Relaxed structures from a DFT study of As on N's site in Al7BN8 (Cm)

They can include metastable forms and reference structures, such as a clean host or a free molecule. Learned potentials proposed many of the starting structures, and made any amorphous part.

A periodic cell (Al105AsB15N119), relaxed in r2SCAN:
240
Lattice="9.7746 -9.1373 5.2844 -9.7746 -9.1373 -5.2844 4.8652 -9.1373 -10.5552" pbc="T T T"
Al -4.996 -16.466 -13.283
Al 0.065 -22.852 -13.127
N -1.73 -19.7 -13.087
N -1.73 -16.85 -13.087
Al 0.066 -13.698 -13.127
N 0.842 -21.334 -12.28
B -2.126 -18.275 -12.286
N 0.695 -18.275 -12.265
Al -2.384 -15.235 -12.267
N 0.842 -15.216 -12.279
N -4.234 -15.137 -12.283
N 2.99 -21.32 -10.674
N -1.791 -18.275 -10.65
N 2.99 -15.23 -10.674
N -1.919 -12.19 -10.675
Al -4.897 -15.239 -10.56
Al -0.026 -12.196 -10.558
N 3.124 -24.355 -10.539
Al 0.122 -21.311 -10.533
Al 0.073 -18.275 -10.53
N 3.144 -18.275 -10.521
N -1.761 -15.241 -10.534
Al 0.122 -15.238 -10.532
N 3.124 -12.195 -10.539
Al 4.872 -9.138 -10.535
N 5.49 -25.856 -9.695
N 0.572 -10.69 -9.65
Al 2.436 -10.706 -9.678
N 5.49 -10.694 -9.694
Al 2.482 -22.865 -9.645
N 5.496 -22.805 -9.636
N 0.642 -19.785 -9.619
Al 2.513 -19.772 -9.632
N 5.497 -19.821 -9.626
N 0.642 -16.765 -9.619
Al 2.513 -16.778 -9.632
N -4.279 -16.694 -9.551
Al -2.387 -16.736 -9.64
N 5.497 -16.729 -9.625
N -4.282 -13.735 -9.635
Al -2.403 -13.749 -9.645
N 0.601 -13.687 -9.635
Al 2.483 -13.685 -9.645
N 5.496 -13.745 -9.636
Al 4.778 -10.948 -7.998
Al 4.956 -22.778 -7.857
Al 4.956 -13.772 -7.856
Al -4.806 -13.694 -7.854
Al 0.058 -13.734 -7.857
Al -4.807 -10.669 -7.853
Al 0.079 -10.651 -7.856
N 3.031 -22.943 -7.804
N 7.926 -22.714 -7.79
N 7.927 -19.92 -7.788
Al 0.076 -19.805 -7.85
Al 4.957 -19.772 -7.847
Al 9.841 -19.81 -7.842
N 3.046 -19.668 -7.788
N 3.046 -16.883 -7.788
Al 4.957 -16.778 -7.847
Al 0.076 -16.745 -7.85
Al 9.841 -16.74 -7.842
N -1.841 -16.63 -7.791
N 7.927 -16.63 -7.788
N -1.853 -13.839 -7.8
N 7.926 -13.835 -7.79
N 3.031 -13.607 -7.804
N 2.926 -10.858 -7.829
N -6.725 -10.784 -7.795
N -1.841 -10.535 -7.798
N 2.926 -7.417 -7.829
N 0.657 -21.315 -6.985
Al 2.496 -21.309 -6.973
N 5.712 -21.286 -7.002
B 7.339 -21.314 -6.986
N 10.426 -21.323 -6.983
N 0.829 -18.275 -7.006
B 2.459 -18.275 -6.987
N 5.547 -18.275 -6.98
Al 7.383 -18.275 -6.973
N 10.589 -18.275 -7.003
N 5.712 -15.264 -7.002
N -4.055 -15.212 -6.98
B -2.427 -15.227 -6.986
N 0.657 -15.236 -6.985
Al 2.496 -15.242 -6.973
B 7.339 -15.236 -6.986
N 10.426 -15.227 -6.983
N 5.541 -12.276 -6.998
B -7.303 -12.186 -7.003
N -4.22 -12.183 -6.995
Al -2.381 -12.185 -6.985
N 0.79 -12.207 -7.01
B 2.405 -12.203 -7.008
Al 7.391 -12.178 -6.983
N -4.057 -9.137 -7.012
B -2.424 -9.137 -6.997
N 0.683 -9.138 -7.001
Al 2.545 -9.138 -6.98
As 5.649 -9.139 -7.026
N 2.986 -18.275 -5.389
N 12.737 -18.275 -5.379
N -1.896 -15.231 -5.389
N 7.855 -15.223 -5.391
N -6.772 -12.188 -5.4
N 2.97 -12.18 -5.4
N -1.877 -9.137 -5.409
N 2.97 -6.095 -5.4
Al 0.137 -18.275 -5.25
Al 4.886 -18.275 -5.265
Al 9.871 -18.275 -5.255
Al 0.002 -15.233 -5.269
Al 9.748 -15.216 -5.273
Al -4.872 -12.18 -5.276
N -1.748 -12.193 -5.26
Al 0.118 -12.197 -5.256
Al 4.878 -12.173 -5.276
N 8.014 -12.172 -5.25
Al -4.741 -9.137 -5.252
Al 0.02 -9.137 -5.285
Al 0.118 -6.077 -5.256
N 3.14 -21.317 -5.25
Al 5.018 -21.318 -5.245
N 8.004 -18.275 -5.248
N 3.14 -15.232 -5.25
Al 5.018 -15.231 -5.245
N -6.628 -9.138 -5.242
N 3.026 -9.137 -5.187
Al 4.85 -9.138 -4.955
N 0.622 -19.82 -4.35
Al 2.503 -19.828 -4.356
Al 7.381 -19.768 -4.354
Al -2.379 -16.785 -4.359
Al 7.381 -16.782 -4.354
N 0.622 -16.729 -4.35
Al 2.503 -16.721 -4.356
N 10.346 -16.723 -4.366
Al 12.211 -16.707 -4.394
Al -2.382 -13.675 -4.363
N 0.626 -13.734 -4.36
Al 2.507 -13.739 -4.363
N 5.493 -13.677 -4.351
Al 7.371 -13.663 -4.361
N 10.376 -13.725 -4.351
N -4.227 -10.685 -4.373
Al -2.354 -10.69 -4.378
Al 7.388 -10.677 -4.355
Al -7.258 -10.638 -4.356
Al -7.258 -7.638 -4.356
N -4.227 -7.59 -4.373
Al -2.355 -7.586 -4.378
N 0.626 -4.541 -4.36
Al 2.506 -4.535 -4.363
N 5.5 -19.772 -4.345
N 5.501 -16.778 -4.345
N -4.261 -13.673 -4.345
Al 2.45 -10.655 -4.336
N 5.496 -10.719 -4.266
N 0.584 -10.65 -4.349
N 0.584 -7.625 -4.35
Al 2.45 -7.619 -4.336
Al 0.086 -16.765 -2.572
Al 9.853 -16.762 -2.571
Al 4.967 -16.742 -2.568
Al 0.088 -13.687 -2.59
Al 4.969 -13.717 -2.57
Al 9.833 -13.678 -2.574
Al -4.712 -10.665 -2.588
Al 0.076 -10.675 -2.57
Al -4.712 -7.61 -2.588
Al 0.076 -7.601 -2.57
Al 0.088 -4.588 -2.59
N -1.834 -16.876 -2.514
N 7.933 -16.877 -2.513
N 3.05 -16.628 -2.511
N 3.053 -13.828 -2.516
N -1.824 -13.581 -2.523
N 7.922 -13.572 -2.516
N -1.831 -10.789 -2.518
N 7.933 -10.782 -2.507
Al 4.962 -10.675 -2.505
N 3.042 -10.538 -2.499
N 3.042 -7.737 -2.499
Al 4.962 -7.599 -2.506
N -1.831 -7.486 -2.519
N -1.824 -4.694 -2.523
N 3.053 -4.447 -2.516
N 0.842 -15.215 -1.761
N 0.842 -3.06 -1.76
N 0.668 -18.275 -1.704
Al 2.509 -18.274 -1.687
Al -2.374 -15.222 -1.71
B 2.471 -15.226 -1.718
N 5.554 -15.229 -1.71
Al 7.394 -15.227 -1.701
N 10.564 -15.206 -1.726
B 12.179 -15.21 -1.724
B -2.405 -12.192 -1.71
N 0.674 -12.183 -1.713
Al 2.513 -12.189 -1.688
N 5.72 -12.2 -1.696
B 7.347 -12.185 -1.702
Al -2.341 -9.137 -1.696
N 0.829 -9.137 -1.73
B 2.459 -9.137 -1.704
N 5.549 -9.137 -1.683
Al 7.394 -9.137 -1.687
B -2.405 -6.083 -1.71
N 0.674 -6.092 -1.713
Al 2.513 -6.085 -1.688
Al -2.374 -3.053 -1.71
N 3.002 -15.225 -0.116
N 7.879 -12.181 -0.105
N 2.99 -9.137 -0.105
Al 0.141 -15.188 -0.028
Al 4.903 -15.232 0.008
N 8.026 -15.219 0.025
Al 0.017 -12.174 0.001
N 3.152 -12.183 0.036
Al 9.777 -12.179 0.015
Al 0.153 -9.137 0.031
Al 4.891 -9.137 0.031
N 8.033 -9.138 0.038
Al 0.016 -6.101 0.001
N 3.152 -6.092 0.036
Al 0.142 -3.086 -0.027
Al 5.027 -12.192 0.051
Al 5.027 -6.083 0.052
Al 2.516 -13.676 0.922
N 5.514 -13.739 0.939
Al 7.392 -13.738 0.922
Al 2.512 -10.694 0.926
N 5.513 -10.637 0.938
Al 7.395 -10.628 0.926
Al 2.512 -7.581 0.926
N 5.513 -7.638 0.939
Al 2.516 -4.6 0.922
Al 9.861 -10.647 2.712
N 7.94 -10.536 2.771
B 7.354 -9.138 3.568

A periodic cell (Al105AsB15N119, charge +2), relaxed in r2SCAN:
240
Lattice="9.7746 -9.1373 5.2844 -9.7746 -9.1373 -5.2844 4.8652 -9.1373 -10.5552" pbc="T T T"
Al -4.931 -16.523 -13.316
Al 0.067 -13.694 -13.138
N -1.707 -16.816 -13.041
N -2.319 -19.387 -12.944
N 0.726 -18.277 -12.25
N -4.214 -15.203 -12.289
N 0.848 -15.204 -12.285
N 0.925 -21.467 -12.205
B -1.941 -18.101 -12.19
Al -2.364 -15.193 -12.247
N 2.994 -21.428 -10.661
N 2.992 -15.23 -10.677
N -1.927 -12.189 -10.686
N -1.761 -18.216 -10.64
Al -4.887 -15.246 -10.563
Al -0.036 -12.202 -10.569
Al 4.844 -9.156 -10.564
N 3.124 -24.405 -10.521
Al 0.1 -21.335 -10.499
Al 0.118 -18.277 -10.513
N 3.156 -18.282 -10.52
N -1.745 -15.221 -10.524
Al 0.139 -15.231 -10.533
N 3.106 -12.209 -10.548
N 5.52 -25.893 -9.714
Al 2.474 -13.696 -9.65
N 0.551 -10.696 -9.662
Al 2.402 -10.721 -9.707
N 5.423 -10.718 -9.72
Al 2.475 -22.953 -9.577
N 5.5 -22.833 -9.641
N 0.65 -19.806 -9.629
Al 2.521 -19.793 -9.645
N 5.479 -19.842 -9.639
N 0.656 -16.762 -9.615
Al 2.528 -16.775 -9.617
N -4.257 -16.725 -9.593
Al -2.365 -16.695 -9.613
N 5.491 -16.733 -9.627
N -4.28 -13.745 -9.638
Al -2.402 -13.736 -9.64
N 0.597 -13.683 -9.634
N 5.483 -13.748 -9.637
Al 4.671 -11.083 -8.066
Al 4.972 -22.817 -7.854
Al 4.952 -19.798 -7.854
Al 9.827 -19.817 -7.857
Al 4.949 -16.806 -7.85
Al 9.822 -16.757 -7.851
Al 4.941 -13.826 -7.861
Al -4.806 -13.687 -7.852
Al 0.05 -13.743 -7.86
Al 9.799 -13.743 -7.862
Al -4.807 -10.671 -7.851
Al 0.066 -10.662 -7.87
N 3.048 -22.987 -7.777
N 7.925 -22.709 -7.8
N 7.913 -19.926 -7.801
Al 0.087 -19.814 -7.847
N 3.045 -19.698 -7.807
N 3.043 -16.893 -7.78
Al 0.08 -16.747 -7.845
N -1.838 -16.623 -7.782
N 7.906 -16.621 -7.779
N -1.86 -13.843 -7.797
N 7.922 -13.727 -7.821
N 3.018 -13.622 -7.81
N 2.871 -10.878 -7.843
N -6.729 -10.785 -7.798
N -1.846 -10.54 -7.808
N 2.996 -7.489 -7.822
As 5.724 -9.328 -7.112
N 0.663 -21.332 -6.995
Al 2.501 -21.327 -6.972
N 5.708 -21.314 -7.008
B 7.334 -21.317 -6.992
N 10.416 -21.321 -6.991
N 0.831 -18.282 -7.013
B 2.454 -18.277 -6.987
N 5.538 -18.301 -6.987
Al 7.37 -18.291 -6.979
N 10.576 -18.287 -7.017
Al 2.484 -15.25 -6.971
N 5.706 -15.298 -6.99
N -4.059 -15.218 -6.994
B -2.433 -15.221 -6.986
N 0.65 -15.238 -6.981
N 10.409 -15.247 -6.989
N 5.475 -12.32 -6.994
B -7.309 -12.166 -7.029
N -4.224 -12.18 -6.978
Al -2.385 -12.194 -6.993
N 0.778 -12.22 -7.016
B 2.37 -12.219 -7.017
Al 7.302 -12.159 -6.96
Al 2.515 -9.169 -7
N -4.066 -9.137 -7.007
B -2.418 -9.105 -7.031
N 0.678 -9.142 -7.028
B 7.299 -15.317 -6.943
N -1.862 -9.07 -5.512
N 2.98 -18.284 -5.399
N 12.723 -18.297 -5.392
N -1.907 -15.226 -5.376
N 7.842 -15.231 -5.406
N -6.783 -12.153 -5.371
N 2.943 -12.192 -5.397
N 2.986 -6.105 -5.404
N 3.143 -21.324 -5.253
Al 0.131 -18.281 -5.256
Al 4.878 -18.29 -5.269
N 7.996 -18.276 -5.258
Al 9.86 -18.283 -5.268
Al -0.011 -15.241 -5.269
Al 9.739 -15.241 -5.277
Al -4.882 -12.173 -5.255
N -1.734 -12.198 -5.264
Al 0.131 -12.201 -5.262
Al 4.841 -12.203 -5.267
N 8.01 -12.158 -5.27
Al 0.028 -9.118 -5.318
Al 0.129 -6.08 -5.271
Al 5.017 -21.325 -5.246
N 3.123 -15.235 -5.247
Al 4.994 -15.246 -5.235
Al -4.74 -9.151 -5.234
N 3.094 -9.15 -5.238
N -6.622 -9.143 -5.232
Al 4.913 -9.186 -4.961
Al -2.285 -10.604 -4.558
N 0.618 -19.827 -4.362
Al 2.499 -19.835 -4.363
Al 7.377 -19.771 -4.362
Al -2.392 -16.794 -4.369
Al 7.36 -16.79 -4.368
Al 12.216 -16.758 -4.38
N 0.617 -16.735 -4.357
Al 2.497 -16.731 -4.36
N 10.355 -16.738 -4.369
Al 2.481 -13.75 -4.357
Al -2.388 -13.67 -4.354
N 5.483 -13.692 -4.351
Al 7.357 -13.666 -4.37
N -4.19 -10.697 -4.355
Al 2.453 -10.652 -4.354
Al -7.348 -10.602 -4.383
N 0.588 -10.632 -4.386
Al -7.234 -7.634 -4.364
N -4.221 -7.596 -4.372
Al -2.344 -7.562 -4.401
N 0.608 -7.63 -4.37
Al 2.479 -7.633 -4.358
N 0.632 -4.548 -4.373
Al 2.511 -4.538 -4.363
N 5.498 -19.781 -4.345
N 5.484 -16.791 -4.348
N 10.368 -13.754 -4.34
N -4.254 -13.673 -4.339
N 0.595 -13.74 -4.348
N 5.516 -10.753 -4.27
Al 7.404 -10.674 -4.345
N -1.874 -10.414 -2.739
Al 0.089 -16.777 -2.584
Al 9.839 -16.767 -2.587
Al 4.958 -16.748 -2.568
Al 0.101 -13.696 -2.573
Al 4.953 -13.721 -2.569
Al 9.827 -13.698 -2.564
Al -3.818 -10.721 -2.564
Al 0.01 -10.612 -2.618
Al -4.674 -7.604 -2.59
Al 0.106 -7.571 -2.59
Al 0.091 -4.581 -2.606
N -1.835 -16.911 -2.525
N 7.925 -16.861 -2.55
N 3.041 -16.626 -2.509
N 3.03 -13.826 -2.513
N 7.919 -13.57 -2.532
N 7.946 -10.771 -2.519
Al 4.961 -10.684 -2.507
N 3.038 -10.529 -2.519
N 3.047 -7.731 -2.519
Al 4.966 -7.606 -2.527
N -1.809 -7.357 -2.537
N -1.822 -4.661 -2.535
N 3.056 -4.43 -2.514
N -1.831 -13.643 -2.443
N 0.839 -15.226 -1.758
N 0.842 -3.054 -1.778
N 0.669 -18.283 -1.712
Al 2.51 -18.276 -1.69
Al -2.393 -15.329 -1.686
B 2.47 -15.235 -1.726
N 5.548 -15.232 -1.718
Al 7.385 -15.222 -1.719
N 10.592 -15.231 -1.736
B 12.207 -15.221 -1.696
Al 2.48 -12.17 -1.709
N 5.718 -12.206 -1.704
B 7.344 -12.196 -1.705
N 0.62 -12.14 -1.747
N 0.824 -9.122 -1.747
B 2.455 -9.133 -1.718
N 5.548 -9.141 -1.699
Al 7.394 -9.137 -1.692
Al -2.273 -8.932 -1.687
N 0.686 -6.075 -1.716
Al 2.522 -6.074 -1.691
B -2.386 -6.036 -1.739
Al -2.387 -3.043 -1.721
B -2.474 -12.67 -1.454
N 3.011 -15.231 -0.111
N 7.878 -12.181 -0.125
N 2.976 -9.134 -0.113
Al 0.118 -3.114 -0.064
Al 0.147 -15.217 -0.028
Al 4.91 -15.233 0.002
N 8.035 -15.204 0.001
Al 0.035 -12.203 -0.008
N 3.131 -12.185 0.014
Al 5.013 -12.195 0.038
Al 9.778 -12.185 0.005
Al 0.171 -9.144 0.022
Al 4.88 -9.14 0.016
N 8.029 -9.14 0.031
Al 0.016 -6.104 -0.007
N 3.15 -6.076 0.04
Al 5.026 -6.082 0.043
Al 2.522 -13.68 0.911
N 5.512 -13.738 0.929
Al 7.393 -13.728 0.907
Al 2.503 -10.697 0.915
N 5.501 -10.642 0.923
Al 7.385 -10.632 0.91
Al 2.505 -7.57 0.919
N 5.499 -7.642 0.932
Al 2.503 -4.574 0.914
Al 9.853 -10.648 2.695
N 7.93 -10.535 2.76
B 7.344 -9.164 3.543

A periodic cell (Al105AsB15N119, charge +4), relaxed in r2SCAN:
240
Lattice="9.7746 -9.1373 5.2844 -9.7746 -9.1373 -5.2844 4.8652 -9.1373 -10.5552" pbc="T T T"
Al -0.02 -13.705 -13.175
Al 0.079 -22.86 -13.117
N -1.771 -19.679 -13.058
N -2.001 -17.092 -13.034
N 0.847 -21.342 -12.273
B -1.903 -18.331 -12.296
Al -2.403 -15.468 -12.266
N -4.245 -14.967 -12.253
N 0.723 -18.301 -12.237
N 0.901 -15.087 -12.219
N -1.861 -18.275 -10.722
N 2.974 -15.138 -10.669
N 2.997 -21.345 -10.615
N -1.772 -15.203 -10.562
Al -4.919 -15.121 -10.561
Al -0.007 -12.14 -10.559
N -1.901 -12.043 -10.649
Al 0.111 -21.299 -10.539
Al 4.889 -21.344 -10.503
Al 0.059 -18.26 -10.533
N 3.162 -18.279 -10.512
Al 0.092 -15.199 -10.507
N 3.11 -12.171 -10.546
N 3.228 -24.376 -10.375
Al 2.498 -16.768 -9.655
Al -2.415 -13.698 -9.658
Al 2.44 -10.693 -9.68
N 5.536 -10.711 -9.72
N 5.554 -22.858 -9.564
Al 2.404 -22.844 -9.638
N 0.625 -19.768 -9.623
Al 2.505 -19.768 -9.618
N 5.518 -19.835 -9.602
Al -2.385 -16.691 -9.645
N 0.619 -16.743 -9.643
N 5.484 -16.713 -9.633
N -4.282 -16.628 -9.645
N -4.287 -13.662 -9.622
N 5.496 -13.732 -9.639
N 0.578 -13.642 -9.63
Al 2.466 -13.615 -9.585
N 0.588 -10.648 -9.645
N 5.564 -25.986 -9.505
Al 4.118 -24.352 -8.105
Al 4.79 -10.836 -8.052
N 7.904 -23.122 -8.016
N 3.274 -7.789 -7.988
Al 0.064 -19.781 -7.851
Al 4.935 -19.671 -7.856
Al 0.072 -16.722 -7.856
Al 4.94 -16.703 -7.855
Al 4.959 -13.69 -7.858
Al 0.071 -10.643 -7.857
Al 6.085 -22.591 -7.796
Al 9.861 -19.758 -7.839
N 3.048 -19.658 -7.791
N 3.028 -16.851 -7.811
Al 9.863 -16.71 -7.846
N -1.847 -16.619 -7.821
N 7.941 -16.55 -7.802
N -1.864 -13.819 -7.822
N 7.929 -13.806 -7.792
Al -4.817 -13.671 -7.836
Al 0.039 -13.708 -7.847
N 3.035 -13.576 -7.784
N 2.938 -10.879 -7.829
N -6.736 -10.789 -7.805
Al -4.825 -10.652 -7.833
N -1.842 -10.52 -7.784
N 2.848 -23.039 -7.735
N 7.941 -19.799 -7.71
As 5.102 -8.464 -7.738
N 0.656 -21.292 -6.983
Al 2.499 -21.264 -6.967
N 10.368 -21.321 -7.015
N 0.823 -18.252 -7.018
B 2.442 -18.233 -6.983
N 5.542 -18.188 -6.98
N 10.6 -18.246 -6.992
N -4.064 -15.206 -7.011
B -2.44 -15.208 -7
N 0.65 -15.212 -6.997
Al 2.487 -15.219 -6.975
N 5.711 -15.187 -7.009
B 7.346 -15.176 -7.001
B -7.305 -12.178 -6.998
N -4.222 -12.163 -6.985
Al -2.385 -12.184 -6.974
N 0.791 -12.187 -7.008
B 2.412 -12.203 -7.01
Al 7.391 -12.171 -6.976
N 5.542 -12.129 -7.023
B -2.423 -9.193 -6.988
Al 2.492 -9.216 -7.016
N -4.047 -9.126 -7.006
N 0.677 -9.112 -7.014
N 5.837 -21.038 -6.889
Al 7.374 -18.11 -6.946
N 10.467 -15.222 -6.941
B 7.292 -20.72 -6.687
N -1.872 -9.199 -5.486
N 12.775 -18.313 -5.443
N 2.976 -18.248 -5.412
N -1.9 -15.225 -5.412
N 7.862 -15.188 -5.394
N -6.756 -12.194 -5.401
N 2.971 -12.163 -5.405
N 2.899 -6.006 -5.391
Al 0.122 -18.255 -5.262
Al 4.873 -18.215 -5.264
Al -0.002 -15.219 -5.277
N 3.137 -15.212 -5.26
Al 5.01 -15.188 -5.254
Al 9.746 -15.217 -5.257
Al -4.858 -12.188 -5.264
N -1.74 -12.211 -5.253
N 8.013 -12.155 -5.255
Al 4.866 -12.135 -5.302
N -6.591 -9.173 -5.267
Al 0.015 -9.156 -5.296
N 3.098 -9.104 -5.28
N 3.124 -21.294 -5.248
Al 4.984 -21.251 -5.196
N 8.01 -18.201 -5.226
Al 9.876 -18.235 -5.243
Al 0.128 -12.2 -5.247
Al -4.721 -9.147 -5.243
Al 0.056 -6.073 -5.183
Al 4.926 -9.018 -5.148
Al -2.312 -7.669 -4.531
N 0.611 -19.801 -4.361
Al 2.488 -19.787 -4.363
Al -2.384 -16.766 -4.367
Al 12.27 -16.832 -4.437
N 0.615 -16.716 -4.36
Al 2.495 -16.701 -4.377
Al 2.507 -13.728 -4.364
N 5.491 -13.623 -4.373
Al 7.367 -13.639 -4.369
Al -7.228 -10.657 -4.384
N -4.22 -10.686 -4.351
Al -2.344 -10.72 -4.366
Al 7.389 -10.669 -4.375
N 0.609 -10.64 -4.353
Al 2.482 -10.63 -4.367
N 5.499 -10.599 -4.414
N -4.208 -7.588 -4.369
N 0.572 -7.64 -4.366
Al 2.431 -7.618 -4.362
N 5.486 -19.705 -4.323
Al 7.36 -19.653 -4.283
N 5.501 -16.728 -4.35
Al 7.37 -16.712 -4.34
N 10.424 -16.701 -4.325
N -4.256 -13.685 -4.337
Al -2.375 -13.694 -4.35
N 0.626 -13.734 -4.34
N 10.335 -13.715 -4.342
Al -7.147 -7.71 -4.33
N 0.573 -4.516 -4.336
Al 2.454 -4.453 -4.292
N -1.901 -7.859 -2.723
Al 0.086 -16.778 -2.592
Al 4.979 -16.732 -2.577
Al 9.838 -16.736 -2.56
Al 0.109 -13.713 -2.563
Al 4.965 -13.699 -2.59
Al 9.785 -13.629 -2.575
Al -4.707 -10.672 -2.581
Al 0.11 -10.721 -2.563
Al 4.961 -10.617 -2.592
Al -0.01 -7.671 -2.594
Al -3.909 -7.576 -2.56
Al 4.949 -7.582 -2.56
Al 0.074 -4.578 -2.558
N -1.826 -16.872 -2.498
N 7.952 -16.813 -2.524
N 3.058 -16.642 -2.545
N 3.057 -13.838 -2.52
N -1.81 -13.627 -2.48
N 7.899 -13.532 -2.516
N -1.802 -10.931 -2.505
N 7.919 -10.758 -2.528
N 3.044 -10.527 -2.532
N 3.031 -7.73 -2.545
N -1.855 -4.641 -2.455
N 3.031 -4.438 -2.497
B 2.512 -15.3 -1.759
N 5.705 -12.149 -1.755
N 0.833 -3.053 -1.759
N 0.684 -18.27 -1.71
Al 2.526 -18.279 -1.704
N 0.856 -15.268 -1.729
N 5.56 -15.209 -1.728
Al 7.39 -15.188 -1.711
B -2.385 -12.244 -1.735
N 0.693 -12.217 -1.666
Al 2.53 -12.182 -1.706
B 7.325 -12.16 -1.734
Al -2.286 -9.343 -1.677
N 0.826 -9.159 -1.736
B 2.448 -9.141 -1.727
N 5.539 -9.107 -1.726
Al 7.383 -9.113 -1.702
N 0.609 -6.134 -1.744
Al 2.472 -6.103 -1.707
Al -2.417 -2.965 -1.707
Al -2.331 -15.241 -1.648
N 10.519 -15.164 -1.649
B -2.495 -5.629 -1.47
B 11.939 -14.822 -1.424
N 3.026 -15.336 -0.202
N 7.847 -12.17 -0.106
N 2.981 -9.13 -0.114
Al 0.268 -15.261 0.015
Al 4.941 -15.252 -0.01
N 7.994 -15.204 0.038
N 3.166 -12.179 0.033
Al 5.048 -12.16 0.013
Al 9.744 -12.152 0.013
Al 0.177 -9.143 0.034
Al 4.884 -9.111 -0.002
N 8.02 -9.119 0.022
Al 0.023 -6.084 -0.003
N 3.135 -6.087 0.008
Al 5.019 -6.079 0.031
Al 0.137 -3.091 -0.034
Al 0.029 -0.055 -0.01
Al 2.639 -13.789 0.726
N 5.492 -13.727 0.912
Al 7.359 -13.721 0.931
Al 2.526 -10.681 0.929
N 5.486 -10.611 0.93
Al 7.375 -10.603 0.904
Al 2.508 -7.562 0.914
N 5.51 -7.625 0.93
Al 2.52 -4.596 0.912
Al 9.86 -10.643 2.698
N 7.929 -10.512 2.742
B 7.371 -9.132 3.545
